Calculated properties

Formula  Space group  Case  Theory  Remark  Result
tetragonal AlHg2CuTe4  I-4  H at an interstitial site  r²SCAN+rVV10, against HSE06's band edges  -  position of the defect's donor level below E_CBM 0.33 eV; acceptor level above the VBM 0.69 eV; deepest defect energy level (above the VBM or below the CBM, whichever is closer) 0.33 eV; E_f(H_i⁺, E_F = E_VBM) 1.19 eV
tetragonal InHgMgCuS4  I-4  H at an interstitial site  a hydrogen-like model (on r²SCAN's band mass)  a hydrogen-like estimate  position of the defect's donor level below E_CBM 0.02 eV; deepest defect energy level (above the VBM or below the CBM, whichever is closer) 0.02 eV
Cu2MgSiTe4  I-4  interstitial H  r²SCAN+rVV10, against HSE06's band edges  -  position of the defect's donor level below E_CBM 0.91 eV; acceptor level above the VBM 0.46 eV; deepest defect energy level (above the VBM or below the CBM, whichever is closer) 0.46 eV; E_f(H_i⁺, E_F = E_VBM) 1.29 eV
hexagonal TaLiO2  P63/mmc  H at an interstitial site  r²SCAN, against HSE06's band edges  -  position of the defect's donor level below E_CBM 0.93 eV; acceptor level above the VBM 1.77 eV; deepest defect energy level (above the VBM or below the CBM, whichever is closer) 0.93 eV; E_f(H_i⁺, E_F = E_VBM) 1.41 eV
BaPbTi2O6  I4mm  N on O's site  r²SCAN, against HSE06's band edges  -  position of the defect's donor level below E_CBM 2.08 eV; acceptor level above the VBM 1.17 eV; deepest defect energy level (above the VBM or below the CBM, whichever is closer) 1.17 eV
MgSiO3 post-perovskite  Cmcm  N on O's site  r²SCAN, against HSE06's band edges  -  position of the defect's donor level below E_CBM 5.77 eV; depth of the deepest energy level introduced by nitrogen 2.88 eV; acceptor level above the VBM 2.88 eV
monoclinic HfThSi2O8  C2/c  N replacing O  r²SCAN, against HSE06's band edges  -  position of the defect's donor level below E_CBM 5.53 eV; acceptor level above the VBM 2.66 eV; depth of the deepest energy level introduced by nitrogen 2.66 eV
monoclinic GaBe2Hg2CuTe6  C2  H at an interstitial site  r²SCAN+rVV10, against HSE06's band edges  -  position of the defect's donor level below E_CBM 0.77 eV; acceptor level above the VBM 0.71 eV; deepest defect energy level (above the VBM or below the CBM, whichever is closer) 0.71 eV; E_f(H_i⁺, E_F = E_VBM) 1.28 eV
Ba3WN4  Pbca  C on N's site  r²SCAN, against HSE06's band edges  -  position of the defect's donor level below E_CBM 1.68 eV; dopant acceptor ionisation energy from the valence-band edge 1.41 eV; deepest defect energy level (above the VBM or below the CBM, whichever is closer) 1.41 eV
tetragonal Y2O2Te  I4/mmm  H at an interstitial site  r²SCAN+rVV10, against HSE06's band edges  -  position of the defect's donor level below E_CBM 1.20 eV; acceptor level above the VBM 0.46 eV; deepest defect energy level (above the VBM or below the CBM, whichever is closer) 0.46 eV; E_f(H_i⁺, E_F = E_VBM) 1.33 eV
CH  P-3m1  B on C's site  r²SCAN+rVV10, against HSE06's band edges  -  position of the defect's donor level below E_CBM 4.52 eV; dopant acceptor ionisation energy from the valence-band edge 1.72 eV; deepest defect energy level (above the VBM or below the CBM, whichever is closer) 1.72 eV
orthorhombic GaSI  Pca21  P replacing S  r²SCAN+rVV10, against HSE06's band edges  -  position of the defect's donor level below E_CBM 2.75 eV; dopant acceptor ionisation energy from the valence-band edge 0.86 eV; deepest defect energy level (above the VBM or below the CBM, whichever is closer) 0.86 eV